Simulation summary

With rev-vdW-DF2, we obtain for N adatoms on Al/Cu-terminated η2-CuAl(001), axes b < c < a (1.23 nm² cell) (remark: not checked against measurements; the surface itself rearranges; at best metastable in rev-vdW-DF2; may be far too high, as forms that rebuild the surface were set aside) an average formation energy per adsorbate at a coverage of 10.6 nm⁻², relative to gas-phase N2 of -0.77 eV.